First-principles data

Compound  Space group  Case  Functional  Result
PtNiGe2  Pmc21  +1% uniaxial strain along [100]  DFT (PBE)  density of states N(E) averaged over approximately EF ± 0.2 eV 0.286 states/eV per atom; E(ε) − E(0) 0.561 meV/atom; uniaxial tensile stress (negative in compression) 1.236 GPa
CaCl2-type VO₂  -  -  DFT (PBEsol)  net spin moment 0.33 μB per atom